{"formula": "SrNi(CN)4·5H2O", "sg": "C2/m, #12", "xc": "r²SCAN+rVV10", "mean Bader basin volume (Sr) [Å³]": 16.6, "mean Bader basin volume (Ni) [Å³]": 12.1, "mean Bader basin volume (C) [Å³]": 11.0, "mean Bader basin volume (O) [Å³]": 18.3, "mean Bader basin volume (N) [Å³]": 19.6, "mean Bader basin volume (H) [Å³]": 2.2}
{"formula": "LiTl2AlF6", "sg": "Fm-3m, #225", "xc": "r²SCAN", "mean Bader basin volume (Li) [Å³]": 3.7, "mean Bader basin volume (Tl) [Å³]": 23.8, "mean Bader basin volume (Al) [Å³]": 3.1, "mean Bader basin volume (F) [Å³]": 13.4}
{"formula": "Al2AsP", "sg": "P-4m2", "xc": "r²SCAN", "mean Bader basin volume (Al) [Å³]": 6.8, "mean Bader basin volume (As) [Å³]": 37.4, "mean Bader basin volume (P) [Å³]": 35.7}
{"formula": "V4Mo2Al3C3", "sg": "C2/c", "xc": "r²SCAN", "mean Bader basin volume (V) [Å³]": 10.1, "mean Bader basin volume (Mo) [Å³]": 16.1, "mean Bader basin volume (Al) [Å³]": 15.2, "mean Bader basin volume (C) [Å³]": 9.8}
{"formula": "Hf3Ti2Ir3", "sg": "P63/mcm, #193", "xc": "r²SCAN", "mean Bader basin volume (Hf) [Å³]": 15.1, "mean Bader basin volume (Ti) [Å³]": 9.8, "mean Bader basin volume (Ir) [Å³]": 24.9}
{"formula": "CaAuGa5", "sg": "P4/mmm, #123", "xc": "r²SCAN", "mean Bader basin volume (Ca) [Å³]": 12.8, "mean Bader basin volume (Au) [Å³]": 24.1, "mean Bader basin volume (Ga) [Å³]": 19.8}
{"formula": "GdMnGe2O7", "sg": "Cmme, #67", "xc": "r²SCAN+U", "mean Bader basin volume (Gd) [Å³]": 13.8, "mean Bader basin volume (Mn) [Å³]": 8.6, "mean Bader basin volume (Ge) [Å³]": 7.2, "mean Bader basin volume (O) [Å³]": 12.8}
{"formula": "ZnSc2O4 spinel", "xc": "r²SCAN", "mean Bader basin volume (Zn) [Å³]": 11.4, "mean Bader basin volume (Sc) [Å³]": 8.2, "mean Bader basin volume (O) [Å³]": 13.8}
{"formula": "La2AgCuO2S2", "sg": "P-4m2", "xc": "r²SCAN", "mean Bader basin volume (Ag) [Å³]": 17.9, "mean Bader basin volume (La) [Å³]": 19.2, "mean Bader basin volume (Cu) [Å³]": 13.7, "mean Bader basin volume (O) [Å³]": 12.9, "mean Bader basin volume (S) [Å³]": 23.7}
{"formula": "Sc5Au4Zn", "sg": "P4/mmm, #123", "xc": "r²SCAN", "mean Bader basin volume (Sc) [Å³]": 11.2, "mean Bader basin volume (Au) [Å³]": 28.0, "mean Bader basin volume (Zn) [Å³]": 23.7}
{"formula": "PtAgB", "sg": "R-3m, #166", "xc": "r²SCAN", "mean Bader basin volume (Pt) [Å³]": 17.7, "mean Bader basin volume (Ag) [Å³]": 18.1, "mean Bader basin volume (B) [Å³]": 5.7}
{"formula": "Li2BaGeS4", "sg": "I-42m, #121", "xc": "r²SCAN", "mean Bader basin volume (Li) [Å³]": 4.1, "mean Bader basin volume (Ba) [Å³]": 26.3, "mean Bader basin volume (Ge) [Å³]": 12.4, "mean Bader basin volume (S) [Å³]": 33.5}
{"formula": "Ba2Rh4Sn3Sb", "sg": "P-4m2, #115", "xc": "r²SCAN", "mean Bader basin volume (Ba) [Å³]": 25.0, "mean Bader basin volume (Rh) [Å³]": 23.0, "mean Bader basin volume (Sn) [Å³]": 22.3, "mean Bader basin volume (Sb) [Å³]": 24.1}
{"formula": "C9H11O3N", "sg": "P1, #1", "xc": "r²SCAN+rVV10", "mean Bader basin volume (C) [Å³]": 9.4, "mean Bader basin volume (H) [Å³]": 5.6, "mean Bader basin volume (O) [Å³]": 16.0, "mean Bader basin volume (N) [Å³]": 14.4}
{"formula": "Zr2Fe3Ga4", "sg": "Fmmm, #69", "xc": "r²SCAN", "mean Bader basin volume (Zr) [Å³]": 14.8, "mean Bader basin volume (Fe) [Å³]": 13.8, "mean Bader basin volume (Ga) [Å³]": 16.6}
{"formula": "TaNbGe2As2", "sg": "P4mm, #99", "xc": "r²SCAN", "mean Bader basin volume (Ta) [Å³]": 14.1, "mean Bader basin volume (Nb) [Å³]": 13.9, "mean Bader basin volume (Ge) [Å³]": 16.6, "mean Bader basin volume (As) [Å³]": 20.3}